compound, space group, system, observed, method, remark, result
elemental silicon, Fd-3m, "interstitial silicon atom at the Frank partial dislocation bounding an extrinsic stacking fault, Burgers vector 1/3⟨111⟩, line along ⟨110⟩, fault plane (111), core structure: 5/7 ring, with every atom fourfold, one defect per 15.4 Å of line", -, dielectric-dependent r2SCAN hybrid on r2SCAN geometries, the same calculation in r2SCAN missed its lab check, "binding energy to the dislocation (positive if they attract, Fermi level at mid-gap, charge 0 at the core and +2 in the bulk) 2.92 eV"
TiCl4 adsorbed on the clean Ni(111) surface, -, "coverage 1.20 per nm², reacted: split into TiCl3 (on Ni) and Cl (on Ni), 1 Ti-Cl bond opened", -, r2SCAN+rVV10, this method missed its lab check; other products may be lower, reactive adsorption energy from the gas (negative if exothermic) -2.76 eV
gas-phase reaction InH2(iBu) → InH + isobutane, -, -, -, CCSD(T)//PBE0-D3(BJ), not checked against measurements, reaction enthalpy at 298 K -32.7 kJ/mol
bare Co(0001) surface, -, "O atom (bonded to 3 Co of the surface) of reacted N2O (split into N2 (on Co) and O (on Co)), adsorption density 1.19 nm⁻²", -, PBEsol ΔSCF on r2SCAN+rVV10 geometries, other products may be lower, "core-level O 1s binding energy (from the Fermi level, calibrated to one measured line) 529.73 eV"
amorphous indium-zinc oxide (1:3 In:Zn), -, "O atom (of a hydroxyl; neighbours Zn at 1.97 Å (which has 4 O), Zn at 2.07 Å (4 O), Zn at 2.15 Å (4 O); H at 1.006 Å; 1.01 Å from the defect) at interstitial H (charge +1; as a hydroxyl; nearest metals Zn at 2.4 Å, Zn at 2.5 Å, Zn at 2.6 Å, In at 2.7 Å and Zn at 2.8 Å)", -, HSE06 ΔSCF on r2SCAN geometries, "a learned potential made the glass; includes a lasting rearrangement of the glass; without the cell's charged background, about 0.2 eV higher per unit of positive charge", core-level O 1s binding-energy shift (relative to its element's mean in the defect-free film) 1.56 eV
gaseous AlMe(nPr), -, name: methyl(propyl)aluminium, -, r2SCAN-D4//ωB97X-D3(BJ), -, adiabatic ionization energy 5.95 eV
polar orthorhombic ZrO2 (space group 29) with a cation-site Ti fraction of 6.25%, -, "ε = +1% (biaxial), (111) film, Zr30Ti2O64 SQS supercell, uniform P reversal, spacer and polar layers trading places", -, LDA, not checked against measurements, "switching barrier 32.4 meV per formula unit; energy of the reversed state relative to the start, with the dopants left in place 0.0 meV per formula unit; spontaneous polarization (half the charge switched along c) 53.3 μC/cm²"
a-SiO2 after densification, -, "one N2 molecule, saddle point at a single cell's diffusion bottleneck, in an Si8O8 ring, centered 1.66 Å from the closest atom of the guest-free glass, closest contact d(N–O) = 2.49 Å", -, r2SCAN+rVV10, the glass is a bond-switching model, harmonic wavenumber of the guest with the glass held still (highest mode) 2480 cm-1; harmonic wavenumber of the guest with the glass held still (2nd highest mode) 350 cm-1; harmonic wavenumber of the guest with the glass held still (3rd highest mode) 310 cm-1; harmonic wavenumber of the guest with the glass held still (4th highest mode) 200 cm-1; harmonic wavenumber of the guest with the glass held still (5th highest mode) 180 cm-1
H3PO4-facilitated splitting of the BF2-OSi(OH)3 cluster (borosilicate glass model) at its B-O linkage by a water molecule in aqueous medium, -, "associative pathway, 3 additional explicit waters, etchant concentration 1 mol/L", -, r2SCAN-D4/SMD//B3LYP-D4, this method missed its lab check, "Gibbs energy barrier at 25 °C (largest rise from the reactants or any minimum reached first, even off the path) 42.1 kJ/mol; log10 of the Eyring rate per bond in s⁻¹ (25 °C, 1 mol/L of etchant) 5.4"
transition state for diffusion of O into the Si-terminated tetragonal WSi2(112) surface, -, "1.2 O/nm², most stable subsurface site at depth ≤ 2.15 Å ↔ most stable site at depth 2.15–4.3 Å", -, rev-vdW-DF2, -, vibrational frequency of O in the fixed host (lower of two modes across the path) 426 cm⁻¹; vibrational frequency of O in the fixed host (higher of two modes across the path) 623 cm⁻¹
MgCu4In, F-43m, -, a = 7.059 Å (X-ray diffraction), PBEsol, -, lattice constant a 6.9593 Å
the gas-phase dissociation SiMeI⁺ → SiI + CH3⁺, -, -, -, ωB97M-V//ωB97X-D3(BJ), not checked against measurements, dissociation energy at 0 K 4.54 eV
gas-phase reaction BMe(OMe)2 → B(OMe)2 + Me, -, -, -, ωB97M(2)//PBE0-D3(BJ), not checked against measurements, bond dissociation enthalpy at 298 K 448.4 kJ/mol
amorphous form of InGaZnO4, -, "Zn atom (bonded to 5 O; 3.70 Å from the defect) at interstitial H (charge +1; as a hydroxyl; nearest metals Zn at 2.2 Å, In at 2.5 Å, In at 2.6 Å, Ga at 2.6 Å and In at 2.7 Å)", -, LAK on r2SCAN geometries, such values missed their lab check; a learned potential made the glass, quadrupole coupling C_Q of ⁶⁷Zn -15.8 MHz
fragmentation of gaseous SeOCl2⁺ to SeOCl⁺ and a neutral Cl atom, -, -, -, ωB97M-V//ωB97X-D3(BJ), not checked against measurements, dissociation energy at 0 K 0.98 eV
the Σ3 (110)/(114)[1-10] asymmetric tilt grain boundary in bcc Fe, -, -, -, r²SCAN, not checked against measurements; r2SCAN probably overstates its magnetism; a lower structure may exist, work of separation 3.97 J/m²